Simulation summary

tetragonal barium monoferrite (BaFe2O4) in I-4, No. 82 was studied in GGA-PBE, where its net magnetization equals 0.00 μB/atom.
Within r²SCAN+rVV10, triclinic CuSO4·H2O in P-1, No. 2 is found to have a net magnetization of 0.00 μB/atom.